Simulation summary

melt-quenched amorphous InGaZnO<sub>4</sub> (quench rate 3 K/ps), Zn atom (neighbours O at 1.93, 2.01 and 2.11 Å; H at 1.78 Å; nearest metal Ga at 2.79 Å; 1.66 Å from the defect) at an O vacancy holding one H (charge -1; as H on metal; the missing O was bonded to 2 In, 1 Ga and 1 Zn; nearest metals Zn at 1.7 Å, Ga at 1.7 Å, In at 2.0 Å, In at 2.3 Å and Zn at 3.2 Å)
functional: r2SCAN
remark: such values missed their lab check; a learned potential made the glass; it may ionize in a larger cell; metals trap two of the electrons, and in HSE06 such forms are almost never as stable as charge +1
zinc-67 quadrupolar coupling C_Q: 16.2 MHz
asymmetry parameter of the nuclear quadrupole interaction: 0.68